DFT results

The La–vacancy complex ($\mathrm{La_{Al}}$–$\mathrm{V_{O}}$) in α-Al$_2$O$_3$ (R-3c) (charge -1, spin 1/2, about C1 symmetry, nucleus: Al with 5 O at 1.87 to 2.06 Å, 2.96 Å from the atom with the most spin) was studied in HSE06 hybrid DFT (remark: the isotropic part lacks core polarization), where its principal ²⁷Al hyperfine value (smallest in size) equals -42.3 MHz, its principal ²⁷Al hyperfine value (middle in size) equals -45.9 MHz and its principal ²⁷Al hyperfine value (largest in size) equals -49.1 MHz.
a slab model of the orthorhombic Pca21 ZrO$_2$ (100) surface (free-standing, 6 cation layers) (polar c direction, nothing adsorbed, each 51 Å² 1×2 cell with 1 O vacancy and 2 Nd in place of Zr, Nd in the top cation plane) was studied in r²SCAN+rVV10 (remark: not checked against measurements; the doped film is only metastable; the k-mesh can miss a band edge; 4f levels left out), where its ionisation energy (face near the dopants) equals 6.03 eV, its ionisation energy (far face) equals 7.59 eV, its electron affinity (face near the dopants) equals 2.05 eV, its electron affinity (far face) equals 3.61 eV and its calculated band gap (counting any surface states) equals 3.98 eV.
Within DD-r²SCAN, the C–Ga complex ($\mathrm{C_{O}}$–$\mathrm{Ga_{Si}}$) in quartz (O$_2$Si) (P3$_2$21) (most favourable atomic arrangement for each defect charge) (remark: not checked against measurements) is found to have a relaxation volume (charge 0) of -0.8 Å³.
Within r²SCAN with HSE06 band edges, Al on C's site in Si2CN4 (Aea2) (with chemical potentials relative to the elements of -3.26 eV for Al and 0 eV for C) (remark: the host itself is unstable; the chemical potentials are unsure; not converged with the cell's size; not checked against measurements) is found to have a formation energy with Fermi level at valence band top (charge -2) of 12.58 eV.
the aqueous oxidation of the Si-Ge bond of Si(OH)3-Ge(SiH3)3 (a cluster model of SiGe) by HO2⁻ (3 further explicit waters, etchant at 1 mol/L, multistep oxidation) was studied in ωB97M-V/C-PCM//B3LYP-D4 (remark: this method missed its lab check), where its Gibbs energy of the reactant complex relative to the separated reactants (25 °C) equals 0.2 kJ/mol, its Gibbs energy of the first transition state relative to the separated reactants (Si-O forms, 25 °C) equals 17.0 kJ/mol, its Gibbs energy of the first intermediate relative to the separated reactants (adduct, 25 °C) equals -11.4 kJ/mol, its Gibbs energy of the second transition state relative to the separated reactants (Si-Ge breaks, 25 °C) equals -14.3 kJ/mol, its Gibbs energy of the second intermediate relative to the separated reactants (with the bond broken and a new group on the center, 25 °C) equals -63.1 kJ/mol and its Gibbs energy of the third transition state relative to the separated reactants (Ge-O forms and O-O breaks, 25 °C) equals -10.6 kJ/mol.
An O atom (bonded to 2 Ga and 1 Zn; 2.84 Å from the defect) at an O vacancy holding two H (charge +2; as one H on metal and a hydroxyl; the missing O was bonded to 1 In and 2 Ga; nearest metals Ga at 1.9 Å, In at 2.1 Å, Ga at 2.5 Å, In at 3.1 Å and Ga at 3.5 Å) in amorphous In-Ga-Zn-O (In:Ga:Zn = 2:3:1) was studied in LAK on r²SCAN geometries (remark: such values missed their lab check; a learned potential made the glass), where its quadrupole coupling C_Q of ¹⁷O equals 5.16 MHz.
An O atom (bonded to 3 Ga; 3.24 Å from the defect) at interstitial H (charge -1; as a hydroxyl; nearest metals Ga at 2.4 Å, Ga at 2.5 Å, Ga at 2.5 Å, Ga at 2.7 Å and Ga at 2.9 Å) in amorphous gallium-zinc oxide (5:1 Ga:Zn) was studied in LAK on r²SCAN geometries (remark: such values missed their lab check; a learned potential made the glass; metals trap two of the electrons; includes a lasting rearrangement of the glass), where its quadrupole coupling C_Q of ¹⁷O equals 3.74 MHz.
Within r²SCAN-D4//rev-vdW-DF2, solid Fe(C12H13)(C5H5) (C12H13 has SMILES C1=CC(CCc2ccc[cH-]2)=CC1) (molecular crystal, sp. gr. P21/c, Z$_{prim}$ = 4, one ordered configuration of the disordered crystal) (remark: the same calculation in rev-vdW-DF2 missed its lab check on differences between like compounds) is found to have a static sublimation energy (no vibrations) of 113.4 kJ/mol, a sublimation enthalpy at 298 K (estimated as the static energy minus 2RT) of 108.4 kJ/mol and a D4 dispersion part of the static sublimation energy of 73.6 kJ/mol.
Within r2SCAN meta-GGA, an O atom (bonded to 2 Ga and 2 Zn; to 2 Ga and 1 Zn without the defect; 3.77 Å from the defect) at interstitial H (charge -1; as a hydroxyl; nearest metals Zn at 2.3 Å, Zn at 2.4 Å, Ga at 2.6 Å, In at 2.6 Å and In at 3.0 Å) in amorphous In-Ga-Zn-O (In:Ga:Zn = 1:3:2) (remark: not checked against measurements; a learned potential made the glass; metals trap two of the electrons, and in HSE06 such forms are almost never as stable as charge +1; without the cell's charged background, about 0.2 eV higher per unit of positive charge; with the core hole its sign may differ) is found to have an initial-state O 1s binding-energy shift (relative to its element's mean in the defect-free film) of 0.09 eV and an initial-state O 1s binding-energy shift (relative to the same atom without the defect) of 0.14 eV.
Within detailed balance with unit sticking on r²SCAN+rVV10//rev-vdW-DF2, C$_2$H$_4$ on the (001) face of Al/Cu-terminated η2-CuAl in the b < c < a setting (remark: the same calculation in rev-vdW-DF2 missed its lab check on binding energies) is found to have a log10 of the desorption rate constant in s⁻¹ (200 °C) of 2.6, a log10 of the desorption rate constant in s⁻¹ (300 °C) of 5.1 and a log10 of the desorption rate constant in s⁻¹ (400 °C) of 6.8.
the reaction N2H4* → 2 NH2* on Ru(0001) precovered with 1.3 dmpd per nm² (1.59 nm² cell, dmpd: 2,4-dimethylpentadienyl) was studied in optB88-vdW//rev-vdW-DF2 (remark: the same calculation in rev-vdW-DF2 missed its lab check on clean surfaces' barriers; any barrier to entering the layer is left out), where its energy of the transition state relative to the gas-phase reactant equals -1.14 eV.
Within GGA-PBEsol, the band of the bend of OH bonded to three In (the lower in wavenumber of 2 such; one mode per cell) at the reacting site before the step O-H* + MoO2Cl2 → O-MoO2Cl* + HCl on hydroxylated bixbyite In2O3(111), with 3.4 bridging OH per nm² (1.8 nm² cell) (remark: not checked against measurements) is found to have an infrared intensity (per cell, field normal to the surface) of 0.9 km/mol.
the gas-phase reaction MoO2(acac)2 + SiH3NHSiH3 → MoO(N(SiH3)2)(acac)2(OH) (second reactant: a molecular model of an imide bridge; surface modeled: silicon nitride; acac: acetylacetonate) was studied in ωB97M-V//ωB97X-D3(BJ) (remark: not checked against measurements; part of the path wasn't followed, so the barrier may be higher), where its activation enthalpy at 298 K (from separated reactants, singlet path) equals 121.5 kJ/mol.
Au on Si's site next to In on Si's site in diamond cubic Si (Fd-3m) (in its lowest form at each charge) was studied in HSE06 hybrid DFT (remark: the spin is unsure), where its transition level above valence band (+1/0) equals 0.22 eV, its pressure coefficient of the transition level's height above the valence band (+1/0) equals 2 meV/GPa and its pressure coefficient of the transition level's depth below the conduction band (+1/0) equals -20 meV/GPa.
CH$_2$CH(ads) → CH$_2$(ads) + CH(ads) on Mo/Si-terminated t-MoSi$_2$(110) was studied in RPBE//rev-vdW-DF2, where its activation barrier from the adsorbed reactant equals 1.00 eV.
The Zr–vacancy complex ($\mathrm{Zr_{Al}}$–$\mathrm{V_{Al}}$) in wurtzite AlN (charge 0, spin 1, about Cs symmetry, nucleus: Al with 4 N at 1.87 to 1.89 Å, 1.87 Å from the atom with the most spin, mean of 2 alike, the lower in isotropic coupling's size of 2 such) was studied in r²SCAN on HSE06 geometries (remark: the isotropic part lacks core polarization), where its isotropic ²⁷Al hyperfine coupling a equals -15.1 MHz and its axial ²⁷Al hyperfine coupling b (A∥ = a + 2b) equals 0.49 MHz.